DFT results

According to MACE-MPA-0 (machine-learned potential), Ti2Co3Ag [R-3m] has a V/N of 14.0 Å³ per atom.
According to PBEsol0, willemite-II silicon nitride (at p = 4 GPa) has a computed lowest direct bandgap of 6.421 eV. In the lab, Si3N4 (c (cubic), Fd-3m) at ambient pressure shows a band gap of 4.8 eV.
According to DFT-PBEsol, Ta3Nb2N5 (tantalum niobium nitride) [Amm2] has an E_f of -1.33 eV atom⁻¹.
According to PET-MAD-S 1.6 (machine-learned potential), Au2ZnSnS4 (gold zinc tin sulfide) [I-42m] has a frequency of the lowest Γ-point optical mode (negative values denote imaginary frequencies) of -54.35 cm-1.
At the HSEsol level, a sheet of SnSSe (remark: doubtful) shows an electron affinity (EA) of 5.78 eV.
According to rev-vdW-DF2, manganese phosphorus trisulfide [C2/m] ([010] axis strained uniaxially by +0.75%) has a largest P–ligand distance in the first coordination shell of 2.209 Å and a strain averaged over the two transverse directions of -0.171 %.
At the DFT-PBEsol level, MgCdGe2P4 [I-4] ((001) biaxial strain, ε∥ = +2.4%, ε⊥ = 0) shows an average nearest-neighbour interatomic distance of 2.418 Å, a shortest bond length from Mg to its first coordination sphere of 2.574 Å and a largest Mg–ligand distance in the first coordination shell of 2.574 Å.
According to GFN1-xTB (tight binding), AlB3N4 [Pmm2] (at p = 1 GPa) has a V/N of 10.6 Å³ per atom.
According to DFT-PBE, L10 AuCu [P4/mmm] (remark: doubtful) has a mean carrier speed at the Fermi energy of 10.98 10⁵ m/s.
At the DFT-PBEsol level, Mg4TiSiO8 [F-43m] shows an ε(0) of 8.9.
At the MACE-MPA-0 (machine-learned potential) level, Hf2ZrC2N [P-3m1] shows a bulk modulus K of 264 GPa.
At the DFT-PBEsol level, Sc3GaO6 [R3] (at 10 GPa) shows a relative volume change of -5.684 %.
According to DFT-PBEsol, Mn4GaAlB4 (manganese gallium aluminum boride) [C2/m] has a magnetic moment of 0.18 μB per atom.
According to r²SCAN+D3(BJ), NbF5 [I4/m] (remark: doubtful) has a direction-averaged hole mass mh (harmonic mean) of 7.886 m0.
At the DFT-PBEsol level, CdHgSSe [P3m1] (remark: without LO-TO splitting) shows a highest optical phonon frequency at Γ of 250 cm-1.
According to DFT-PBE, NbTeF2 [P4/mmm] has a C13 of 18.56 GPa, a C33 of 235.6 GPa, a C44 of 23.06 GPa, a VRH Poisson's ratio of 0.316, a longitudinal acoustic velocity (polycrystalline average) of 5.246 km s⁻¹ and a vt (polycrystal) of 2.721 km s⁻¹.